DFT results

Within r2SCAN+rVV10, K2BaPbBi2 (space group Pmc21) is found to have an electrons per atom (filled shells, K 3p) of 6.0, a band centre from the valence band top (filled shells, K 3p) of -15.47 eV, an electrons per atom (filled shells, Ba 5p) of 6.0, a band centre from the valence band top (filled shells, Ba 5p) of -13.97 eV, an electrons per atom (filled shells, Pb 6s) of 1.8 and a band centre from the valence band top (filled shells, Pb 6s) of -8.47 eV. Within r2SCAN, CsPbGaF6 (space group P312) is found to have an electrons per atom (filled shells, Cs 5p) of 6.0, a band centre from the valence band top (filled shells, Cs 5p) of -5.35 eV, an electrons per atom (filled shells, Pb 6s) of 1.9, a band centre from the valence band top (filled shells, Pb 6s) of -4.27 eV, an electrons per atom (filled shells, Pb 6p) of 0.6 and a band centre from the valence band top (filled shells, Pb 6p) of -3.04 eV. C16H15FO4 (space group P-1) was studied in r2SCAN+rVV10, where its electrons per atom (filled shells, C 2p) equals 2.7, its band centre from the valence band top (filled shells, C 2p) equals -4.69 eV, its electrons per atom (filled shells, H 1s) equals 0.7, its band centre from the valence band top (filled shells, H 1s) equals -4.82 eV, its electrons per atom (filled shells, O 2p) equals 4.5 and its band centre from the valence band top (filled shells, O 2p) equals -3.84 eV. LaIrSi (space group P21/c) was studied in r2SCAN, where its electrons per atom (filled shells, Si 3p) equals 2.8 and its band centre from the Fermi level (filled shells, Si 3p) equals -3.22 eV. Zr2TiNiPd3As4 (space group Pm) was studied in r2SCAN, where its electrons per atom (filled shells, Pd 4d) equals 9.2, its band centre from the Fermi level (filled shells, Pd 4d) equals -3.70 eV, its electrons per atom (filled shells, As 4s) equals 1.6, its band centre from the Fermi level (filled shells, As 4s) equals -12.03 eV, its electrons per atom (filled shells, As 4p) equals 3.8 and its band centre from the Fermi level (filled shells, As 4p) equals -4.13 eV. Within r2SCAN, Pt12CuZn3 (space group P4/mmm) is found to have an electrons per atom (filled shells, Pt 5d) of 9.0, a band centre from the Fermi level (filled shells, Pt 5d) of -3.40 eV, an electrons per atom (filled shells, Cu 3d) of 9.7, a band centre from the Fermi level (filled shells, Cu 3d) of -2.45 eV, an electrons per atom (filled shells, Zn 3d) of 10 and a band centre from the Fermi level (filled shells, Zn 3d) of -7.22 eV. La2Pd4Al3Si (space group P-4m2) was studied in r2SCAN, where its electrons per atom (filled shells, La 5d) equals 2.1, its band centre from the Fermi level (filled shells, La 5d) equals -2.41 eV, its electrons per atom (filled shells, La 4f) equals 0.2, its band centre from the Fermi level (filled shells, La 4f) equals -1.94 eV, its electrons per atom (filled shells, Pd 4d) equals 9.3 and its band centre from the Fermi level (filled shells, Pd 4d) equals -3.73 eV. V6GaGe (space group Pm-3) was studied in r2SCAN, where its electrons per atom (filled shells, Ge 4s) equals 1.4, its band centre from the Fermi level (filled shells, Ge 4s) equals -9.66 eV, its electrons per atom (filled shells, Ge 4p) equals 3.3 and its band centre from the Fermi level (filled shells, Ge 4p) equals -3.67 eV. Within r2SCAN, Pt2TaGa (space group P4/mmm) is found to have an electrons per atom (filled shells, Pt 5d) of 8.9, a band centre from the Fermi level (filled shells, Pt 5d) of -4.44 eV, an electrons per atom (filled shells, Ta 5d) of 4.0, a band centre from the Fermi level (filled shells, Ta 5d) of -2.99 eV, an electrons per atom (filled shells, Ga 4s) of 1.1 and a band centre from the Fermi level (filled shells, Ga 4s) of -8.25 eV. Within r2SCAN, TaNb2Ru5B2 (space group P4/mbm) is found to have an electrons per atom (filled shells, Ta 5d) of 3.7, a band centre from the Fermi level (filled shells, Ta 5d) of -3.54 eV, an electrons per atom (filled shells, Nb 4d) of 3.9, a band centre from the Fermi level (filled shells, Nb 4d) of -2.94 eV, an electrons per atom (filled shells, Ru 4d) of 7.2 and a band centre from the Fermi level (filled shells, Ru 4d) of -3.34 eV. Within r2SCAN+rVV10, TlPrIn2I6 (space group R3) is found to have an electrons per atom (filled shells, In 5p) of 1.0, an electrons per atom (filled shells, I 5p) of 5.3 and a band centre from the valence band top (filled shells, I 5p) of -2.10 eV. K3CaPu2O6 (space group C2/m) was studied in r2SCAN+U, where its electrons per atom (filled shells, O 2p) equals 5.0 and its band centre from the Fermi level (filled shells, O 2p) equals -3.96 eV. SrLaVO4 (space group Cc) was studied in r2SCAN+U, where its electrons per atom (filled shells, O 2p) equals 5.0 and its band centre from the valence band top (filled shells, O 2p) equals -3.93 eV. Y2Cu7Al12 (space group P-3) was studied in r2SCAN, where its electrons per atom (filled shells, Y 4d) equals 2.2, its band centre from the Fermi level (filled shells, Y 4d) equals -2.54 eV, its electrons per atom (filled shells, Cu 3d) equals 9.7, its band centre from the Fermi level (filled shells, Cu 3d) equals -4.09 eV, its electrons per atom (filled shells, Al 3p) equals 2.4 and its band centre from the Fermi level (filled shells, Al 3p) equals -3.77 eV. La2PdPt3Ga4 (space group P-4m2) was studied in r2SCAN, where its electrons per atom (filled shells, La 5d) equals 2.0, its band centre from the Fermi level (filled shells, La 5d) equals -2.72 eV, its electrons per atom (filled shells, La 4f) equals 0.2, its band centre from the Fermi level (filled shells, La 4f) equals -1.99 eV, its electrons per atom (filled shells, Pd 4d) equals 9.3 and its band centre from the Fermi level (filled shells, Pd 4d) equals -3.37 eV. Cs2BaPbBr6 (space group P21/c) was studied in r2SCAN+rVV10, where its electrons per atom (filled shells, Pb 6p) equals 1.4, its electrons per atom (filled shells, Br 4p) equals 5.7 and its band centre from the valence band top (filled shells, Br 4p) equals -1.24 eV.